DFT results

As_N in β-silicon nitride (space group P6₃/m) (charge -3, spin 1/2, on the N site with 3 Si at a mean 1.74 Å, about C1 symmetry, nucleus: As with 2 Si at 2.28 to 2.33 Å, part of the defect and with the most spin) was studied in r²SCAN on HSE06 geometries (remark: this charge is never the stable one), where its C_Q(⁷⁵As) equals -86.9 MHz and its Voronoi spin population of the atom equals 0.236 electrons.
The reaction AlCl3(PMe3)2* + 3 H* (on O) → Al vacancy holding 3 H + AlCl3(PMe3)2(g) at a top Al atom (originally bonded to 3 O) on α-Al₂O₃ (0001), clean surface (cell area 1.37 nm²) was studied in r²SCAN+rVV10 (remark: not checked against measurements; a state may be metastable), where its energy required for desorption of the etch product equals 2.32 eV.
Within DFT (r2SCAN), an In atom (bonded to 6 O; 3.77 Å from the defect) at an O vacancy (charge 0; the missing O was bonded to 2 In and 2 Ga; nearest metals In at 1.9 Å, Ga at 2.2 Å, In at 2.3 Å, Ga at 2.4 Å and In at 2.9 Å) in amorphous In-Ga-Zn oxide (In:Ga:Zn = 3:2:1) (remark: not checked against measurements; a learned potential made the glass; with the core hole its sign may differ) is found to have an In 1s BE shift (initial state only) vs. mean In BE of the defect-free film of 0.15 eV and a ΔE_B(In 1s, initial state) with respect to the same site in the defect-free cell of -0.05 eV.
Al(C₂H₅)Br₂ adsorbed on the (110) facet of Al₃Ti with Al as the terminating layer was studied in optB88-vdW//rev-vdW-DF2 (remark: the same calculation in rev-vdW-DF2 missed its lab check on binding energies; some starts fell apart, so it may be short-lived), where its Gibbs free energy change on adsorption (harmonic) at 200 °C and 10 Pa equals -0.54 eV, its Gibbs free energy change on adsorption (harmonic) at 300 °C and 10 Pa equals -0.27 eV and its Gibbs free energy change on adsorption (harmonic) at 400 °C and 10 Pa equals 0.01 eV.
Within hybrid DFT (HSE06), F_i defect in amorphous In-Ga-Zn oxide, cation ratio In:Ga:Zn = 5:1:6 (mean over 3 sites with 1 In + 1 Ga + 1 Zn around the defect's anion, Fermi level at the conduction band minimum, against ½F2) (remark: a learned potential made the glass; not checked against measurements) is found to have an E_form, charge state -1 of -2.71 eV.
the reaction SiH2Cl* → SiHCl* + H* on Mo(110) was studied in harmonic transition-state theory on RPBE//rev-vdW-DF2, where its lg(k_fwd/s⁻¹) at 200 °C equals 11.6, its lg(k_fwd/s⁻¹) at 300 °C equals 11.8, its lg(k_fwd/s⁻¹) at 400 °C equals 12.0 and its 300 °C reverse rate constant per site at unit coverages, log10(k/s⁻¹) equals 8.4.
Within HSE06 on r²SCAN+rVV10 geometries, LaScO₃ perovskite ((110) epilayer, -2% equibiaxial strain, Pnma) (remark: not checked against measurements) is found to have a calculated E_gap of 5.86 eV.
wurtzite AlN with Sr on 8.33% of the cation sites and Ti on 8.33% of the cation sites (stress-free, one quasi-random Al40Sr4Ti4N48 cell) was studied in hybrid DFT (HSE06), where its ε_⊥^S (static, E ⊥ c) equals 9.25 and its static dielectric tensor component ε_33 at fixed strain equals 11.95.
gaseous Si(SiH3)F2 (name: difluoro(silyl)silicon) was studied in binary-encounter-Bethe (BEB) theory on Hartree-Fock orbitals with an ωB97M-V threshold (remark: not checked against measurements), where its total ionisation cross section σ_ion for 10 eV electrons equals 0.211 Å², its total ionisation cross section σ_ion for 12 eV electrons equals 0.456 Å², its total ionisation cross section σ_ion for 15 eV electrons equals 1.12 Å², its total ionisation cross section σ_ion for 20 eV electrons equals 2.73 Å², its total ionisation cross section σ_ion for 30 eV electrons equals 5.58 Å² and its total ionisation cross section σ_ion for 50 eV electrons equals 7.87 Å².
polar orthorhombic (Pca21) Hf0.5Zr0.5O2 with Gd on 6.25% of the cation sites and compensating vacancies on 1.56% of the O sites ((001) film at +3% biaxial strain, one quasi-random Hf15Zr15Gd2O63 cell, single domain, axis 1 the long one and 3 along the polarization as counted from fluorite) was studied in DFT (PBEsol) (remark: not checked against measurements), where its effective d33 of a film clamped by its substrate, along the film normal equals -8.34 pm/V.
The reaction HF(g) → HF(surface, split or whole) on HF-covered InP(110) (6.1 HF/nm², initially bare) (cell area 1.47 nm²) was studied in HSE06//r²SCAN+rVV10 (remark: r2SCAN+rVV10 missed its lab check on metals), where its integral reaction energy at this coverage, averaged from zero coverage equals -0.80 eV and its ΔE_r averaged over the coverage interval starting at 4.1 nm⁻² and ending at this coverage equals -0.60 eV.
Within PBEsol + Boltzmann transport with a constant relaxation time, SrPtSb (space group P-6m2) (r2SCAN structure) (remark: the same calculation in r2SCAN missed its lab check on Hall coefficients for a constant mean free path; without dispersion, so weakly bound layers or chains may lie too far apart; so anisotropic that a polycrystal's value can lie far from the mean) is found to have an ordinary R_H (B ∥ a, B → 0, 295 K) of 2.15 ×10⁻¹⁰ m³/C, a R_H (ordinary, B → 0, B ∥ c, T = 295 K, negative if electron-like) of 6.40 ×10⁻¹⁰ m³/C and a direction-averaged ordinary low-field Hall coefficient R_H at 295 K (negative for electrons) of 3.57 ×10⁻¹⁰ m³/C.
gaseous c-C4H2F4⁺ (doublet, rearranged, cation of: 3,3,4,4-tetrafluorocyclobutene) was studied in ωB97X-D3(BJ), where its shortest C-C distance equals 1.324 Å, its minimum internuclear distance r_min(C–H) equals 1.086 angstrom and its minimum internuclear distance r_min(C–F) equals 1.283 angstrom.
Within DFT (PBEsol), interstitial B at the metastable form of the coincidence interface of tetragonal MoSi2(110) with O-terminated α-quartz SiO2(0001) (one solute atom per 1.59 nm², matched at 9:7 surface cells, rotated by 19°, SiO2 strained by 4.4% and 4%) (remark: the same calculation in r2SCAN missed its lab check; an idealized interface, with no sites tried inside the SiO2; the partner has distorted; the clean interface may be only metastable; the conductor would break within itself first; the fracture surfaces are metastable; the bare oxygen-rich face may have a lower form) is found to have a Rice-Wang change in work of separation per solute atom, solute on the MoSi₂ fracture surface (negative if embrittling) of -0.25 eV.
Within scalar-relativistic r²SCAN, an isolated neutral Hf–Au atom pair (lowest-energy electronic state found) is found to have an energy of the second-lowest electron configuration found relative to the lowest at r = 2 Å of 0.20 eV and an energy of the second-lowest electron configuration found relative to the lowest at r = 2.2 Å of 0.15 eV.
Within HISS + one-dimensional multiphonon theory with HSE06 coupling, Re_Zr in m-zirconia (total magnetic moment 0 μB for q = +3 and 1 μB for q = +2) (remark: the host also self-traps holes; the repulsion is overstated; such values missed their lab check badly, and real capture can be far faster) is found to have a direct nonradiative multiphonon hole capture cross section at T = 300 K, initial charge state +2 of 2.3e-23 cm².
Within r²SCAN+rVV10//rev-vdW-DF2, Rh(cyclo[CCHCHCHCH])(CO)2 adsorbed on Rh(111) (remark: the same calculation in rev-vdW-DF2 missed its lab check; a ligand is bound by another atom than usual; the slab's lower magnetic state isn't used) is found to have a formation energy (reference phases: Rh(s), CH₄(g), H₂O(g), H₂(g)) of 7.31 eV.
Within ωB97M-V//ωB97X-D3(BJ), the pre-reaction complex in the gas-phase reaction of WF₆ with Si(NH₂)(OSiH₃)₃ to give W(NHSi(OSiH₃)₃)F₅ and HF (singlet; second reactant: a molecular model of an amino group on oxide; surface modeled: silicon oxynitride) (remark: not checked against measurements) is found to have an enthalpy relative to the separated reactants at 298 K of -36.4 kJ/mol.
Within scalar-relativistic r²SCAN, an isolated pair of neutral Se and Rb atoms (lowest electronic state found, spin-unrestricted) is found to have a difference between the numbers of majority- and minority-spin electrons at 1.3 Å of 1, a difference between the numbers of majority- and minority-spin electrons at 1.4 Å of 1, a difference between the numbers of majority- and minority-spin electrons at 1.5 Å of 1, a difference between the numbers of majority- and minority-spin electrons at 1.6 Å of 1, a difference between the numbers of majority- and minority-spin electrons at 1.8 Å of 1 and a difference between the numbers of majority- and minority-spin electrons at 2 Å of 1.
the aqueous ligand substitution [TaO(OH)₃(H₂O)₂] + C₇H₆O₂ → [Ta(C₇H₅O₂)(OH)₄(H₂O)] + H₂O (ligand, in any protonation state: benzoate) was studied in ωB97M-V/C-PCM//B3LYP-D4 with no outer waters (remark: not checked against measurements, and ωB97M-V/SMD's mean absolute error on binding constants is 8.1 log units), where its decadic logarithm of K_eq at 25 °C equals 7.2.
An In atom (bonded to 6 O; 3.76 Å from the defect) at an O vacancy holding one H (charge -1; as H on metal; the missing O was bonded to 4 In; nearest metals In at 1.9 Å, In at 2.2 Å, In at 2.3 Å, In at 2.7 Å and Zn at 2.9 Å) in amorphous indium zinc oxide with an atomic In:Zn ratio of 1:2 was studied in DFT (r2SCAN) (remark: such values missed their lab check, which had only other elements; a learned potential made the glass; it may ionize in a larger cell; metals trap two of the electrons, and in HSE06 such forms are almost never as stable as charge +1), where its C_Q(¹¹⁵In) equals 335 MHz and its quadrupolar asymmetry equals 0.45.
Within r²SCAN+rVV10, a 2-atom Ti cluster on monolayer WS2 (remark: this method missed its lab check; reactions weren't searched for, so a lower one may exist) is found to have an energy of the surface-bond-breaking configuration relative to the lowest-energy intact configuration of -3.23 eV.
the gas-phase ion-pair formation e⁻ + TeO2Cl2 → TeOCl2⁺ + O⁻ + e⁻ was studied in B2GP-PLYP-D3(BJ)//ωB97X-D3(BJ) (remark: not checked against measurements), where its 0 K thermochemical threshold energy equals 10.95 eV.
Ru_n (n = 3) on an α-cristobalite SiO₂(101) slab carrying 4.9 surface Si-CH₃ units per nm² (lowest-lying isomer found, unreacted with the support) was studied in DFT (PBEsol) (remark: the same calculation in r2SCAN+rVV10 missed its lab check; rests on an intact structure that is metastable against reacting with the surface), where its per-atom dissociation energy of the supported cluster into isolated adatoms equals 1.76 eV, its energy per atom above the bulk-metal reference equals 4.43 eV and its E_bind per atom, free-atom reference (positive = stable) equals 3.34 eV.